Task: estimate the GGA-PBE result for MnP-type NiSi (+2.4% isotropic strain within the (100) plane).
Answer: longest Si–X distance (X = first-shell neighbor) 2.708 Å and perpendicular strain ε$_{⊥}$ along the (100) normal -1.704 %

Q: What does GGA-PBE give for GeO$_{8}$Si$_{2}$Sn (C2) (+1.2% isotropic strain within the (100) plane)?
A: The longest Si–X distance (X = first-shell neighbor) is 1.642 Å and the perpendicular strain ε$_{⊥}$ along the (100) normal is -0.520 %.

Task: estimate the GGA-PBE result for Ge$_{3}$N$_{8}$Si$_{3}$ (Cc) (+0.75% isotropic strain within the (001) plane).
Answer: longest Si–X distance (X = first-shell neighbor) 1.779 Å and perpendicular strain ε$_{⊥}$ along the (001) normal -0.437 %

Q: What does r²SCAN give for C$_{2}$GeSi$_{3}$ (Cc) (-1.2% isotropic strain within the (001) plane)?
A: The longest Si–X distance (X = first-shell neighbor) is 1.998 Å and the perpendicular strain ε$_{⊥}$ along the (001) normal is 0.287 %.

Q: What does GGA-PBE give for Si$_{4}$TiV (Amm2) (uniaxially strained by +1.5% along [001])?
A: The longest Si–X distance (X = first-shell neighbor) is 3.075 Å and the strain averaged over the two transverse directions is -0.297 %.

Task: estimate the DFT-LDA result for GeSi2N4 (Pm) (-1.2% biaxial strain in the (100) plane).
Answer: longest Si–X distance (X = first-shell neighbor) 1.748 Å and perpendicular strain ε$_{⊥}$ along the (100) normal 0.945 %

Q: What does GGA-PBE give for GeN$_{8}$Si$_{5}$ (Pm) (-1.5% isotropic strain within the (001) plane)?
A: The longest Si–X distance (X = first-shell neighbor) is 1.764 Å and the perpendicular strain ε$_{⊥}$ along the (001) normal is 1.072 %.

Task: estimate the r²SCAN result for Ge$_{5}$Si (Imm2) (+1.5% isotropic strain within the (001) plane).
Answer: longest Si–X distance (X = first-shell neighbor) 2.431 Å and perpendicular strain ε$_{⊥}$ along the (001) normal -1.048 %

Task: estimate the r²SCAN result for CGe$_{7}$Si$_{8}$ (C2) (-0.75% isotropic strain within the (001) plane).
Answer: longest Si–X distance (X = first-shell neighbor) 2.400 Å

Task: estimate the r²SCAN result for CdIn$_{2}$Mg$_{2}$O$_{8}$Si (Cm) (-0.8% isotropic strain within the (001) plane).
Answer: longest Si–X distance (X = first-shell neighbor) 1.791 Å and perpendicular strain ε$_{⊥}$ along the (001) normal 0.983 %

Task: estimate the GGA-PBE result for TiNbSi4 (Amm2) (-4.5% biaxial strain in the (001) plane).
Answer: longest Si–X distance (X = first-shell neighbor) 2.847 Å and perpendicular strain ε$_{⊥}$ along the (001) normal 4.461 %

Q: What does r²SCAN give for Ni4Sn3Si (Pm) (+3% biaxial strain in the (010) plane)?
A: The longest Si–X distance (X = first-shell neighbor) is 2.499 Å and the perpendicular strain ε$_{⊥}$ along the (010) normal is -4.343 %.

Q: What does r²SCAN give for HfMg$_{4}$O$_{8}$Si (C2/m) (under 8 GPa)?
A: The longest Si–X distance (X = first-shell neighbor) is 1.862 Å and the relative volume change is -4.403 %.

Task: estimate the GGA-PBE result for Ge$_{4}$Si (C2/m) (-0.8% isotropic strain within the (100) plane).
Answer: longest Si–X distance (X = first-shell neighbor) 2.437 Å and perpendicular strain ε$_{⊥}$ along the (100) normal 0.369 %

Q: What does GGA-PBEsol give for GeO$_{8}$Si$_{3}$ (Immm)?
A: The longest Si–X distance (X = first-shell neighbor) is 1.868 Å.

Q: What does r²SCAN give for O$_{4}$SiSn (Pmmm)?
A: The longest Si–X distance (X = first-shell neighbor) is 2.002 Å.

Q: What does GGA-PBE give for GeSiTi$_{2}$ (P2/m) (uniaxially strained by -1.2% along [100])?
A: The longest Si–X distance (X = first-shell neighbor) is 2.908 Å and the strain averaged over the two transverse directions is 0.299 %.

Q: What does GGA-PBEsol give for O$_{2}$Si (P1) (+0.5% isotropic strain within the (001) plane)?
A: The longest Si–X distance (X = first-shell neighbor) is 1.653 Å and the perpendicular strain ε$_{⊥}$ along the (001) normal is -0.537 %.

Task: estimate the GGA-PBE result for FeB-type TiSi (Pnma) (at 2 GPa).
Answer: longest Si–X distance (X = first-shell neighbor) 2.755 Å and relative volume change -1.336 %

Task: estimate the GGA-PBEsol result for Ge$_{2}$N$_{4}$Si (Cc) (-4.5% isotropic strain within the (010) plane).
Answer: longest Si–X distance (X = first-shell neighbor) 1.745 Å and perpendicular strain ε$_{⊥}$ along the (010) normal 2.755 %

Task: estimate the GGA-PBEsol result for Mo$_{3}$RuSi$_{8}$ (Cmmm) (uniaxially strained by -2% along [010]).
Answer: longest Si–X distance (X = first-shell neighbor) 2.569 Å and strain averaged over the two transverse directions 0.600 %

Q: What does GGA-PBE give for Al2GeSiO7 (Cm) (+1% biaxial strain in the (001) plane)?
A: The longest Si–X distance (X = first-shell neighbor) is 1.703 Å and the perpendicular strain ε$_{⊥}$ along the (001) normal is -0.767 %.

Task: estimate the GGA-PBE result for SnCSi2O8 (C2) (at 4 GPa).
Answer: longest Si–X distance (X = first-shell neighbor) 1.657 Å and relative volume change -8.940 %

Q: What does GGA-PBEsol give for Si$_{4}$TiZr (Amm2) (+1% isotropic strain within the (001) plane)?
A: The longest Si–X distance (X = first-shell neighbor) is 3.074 Å and the perpendicular strain ε$_{⊥}$ along the (001) normal is -0.738 %.

Q: What does GGA-PBE give for CoNiGeSi (Pmc21) (-0.75% biaxial strain in the (100) plane)?
A: The longest Si–X distance (X = first-shell neighbor) is 2.745 Å and the perpendicular strain ε$_{⊥}$ along the (100) normal is 1.328 %.

Task: estimate the GGA-PBEsol result for MoPt$_{4}$Si$_{6}$Zr (Pm) (uniaxially strained by +0.75% along [001]).
Answer: longest Si–X distance (X = first-shell neighbor) 2.897 Å and strain averaged over the two transverse directions -0.233 %

Task: estimate the GGA-PBEsol result for GeO$_{6}$Si$_{2}$ (C222) (-1.5% isotropic strain within the (001) plane).
Answer: longest Si–X distance (X = first-shell neighbor) 1.618 Å and perpendicular strain ε$_{⊥}$ along the (001) normal 1.841 %

Task: estimate the GGA-PBE result for GeNi$_{2}$Si (Pmc2$_{1}$).
Answer: longest Si–X distance (X = first-shell neighbor) 2.785 Å

Q: What does r²SCAN give for NbW2MoSi8 (Cmmm) (+1.5% biaxial strain in the (100) plane)?
A: The longest Si–X distance (X = first-shell neighbor) is 2.696 Å and the perpendicular strain ε$_{⊥}$ along the (100) normal is -0.475 %.

Task: estimate the GGA-PBEsol result for alpha-SiZr (Pnma) (+1.5% isotropic strain within the (001) plane).
Answer: longest Si–X distance (X = first-shell neighbor) 2.918 Å and perpendicular strain ε$_{⊥}$ along the (001) normal -0.755 %

Q: What does GGA-PBEsol give for Si (C2/m) (+1.2% uniaxial strain along [100])?
A: The longest Si–X distance (X = first-shell neighbor) is 2.417 Å and the strain averaged over the two transverse directions is -0.263 %.

Q: What does r²SCAN give for W4GeSi7 (Amm2)?
A: The longest Si–X distance (X = first-shell neighbor) is 2.668 Å.